Simulation summary

MoC [P63/mmc], on the lattice of MoN; DFT-PBEsol; mean distance to the nearest neighbour 2.155 Å; mean distance from the C site to its 6 nearest neighbours 2.155 Å
Ti2SiGe3 [Cm], on the lattice of Sn2SiGe3; DFT-r2SCAN; mean distance to the nearest neighbour 2.574 Å; mean distance from the Ti site to its 4 nearest neighbours 2.670 Å
PbGeSSe [P4/mmm, No. 123], constrained to the PbSnSSe lattice; DFT-PBE; mean distance to the nearest neighbour 3.011 Å; mean distance from the Ge site to its 6 nearest neighbours 3.021 Å
ZrSSe [P2₁/m, No. 11], constrained to the SnSSe lattice; PBE+D3(BJ); mean distance to the nearest neighbour 2.605 Å; mean distance from the Zr site to its 6 nearest neighbours 2.637 Å
Pb₂SSe, sheet; DFT-PBEsol; mean distance to the nearest neighbour 2.721 Å; height between the outermost atoms 2.774 Å; lattice constant a 4.249 Å; lattice constant b 4.252 Å; mean distance from the Pb site to its 3 nearest neighbours 2.885 Å
Ag₅NiSn₂ [Pmm2, No. 25], +4.5% [001]/[010] shear strain; DFT-PBEsol; mean distance to the nearest neighbour 2.786 Å; shortest distance from Ag to its first shell of neighbours 2.794 Å; longest distance from Ag to its first shell of neighbours 3.102 Å
Sr2SnO4 [I4/mmm], on the lattice of Sr2MoO4; DFT-PBEsol; mean distance to the nearest neighbour 2.113 Å; mean distance from the Sn site to its 6 nearest neighbours 1.994 Å
Ti₂Pt₂GeSi [R3m, No. 160], under biaxial strain of +2% in the (112̄0) plane, other dimensions fixed; DFT-PBEsol; mean distance to the nearest neighbour 2.559 Å; shortest distance from Pt to its first shell of neighbours 2.543 Å; longest distance from Pt to its first shell of neighbours 2.644 Å